Task: estimate the DFT (PBEsol) result for W substituting for Mo (site 2 of 2) in Hf2Nb2Mo2C5 (Cm) (25% W).
Answer: average DOS within approximately ±0.4 eV of the Fermi level 0.346 states/eV per atom

Task: estimate the MACE-MPA-0 (machine-learned potential) result for the (110) surface of BeCo (Pm-3m) (5.5 Å film).
Answer: γ_surf 2.8 J/m^2

Task: estimate the DFT (PBE) result for the (110) surface of TiTaNbC3 (I4mm) (8.9 Å film).
Answer: E_vac − E_F 3.7 eV

Q: What does rigid-ion Morse (force field) give for ZrGeO4 (010) (Cmmm, orthorhombic) (13.5 Å thick)?
A: The γ_surf is 2.1 J/m^2.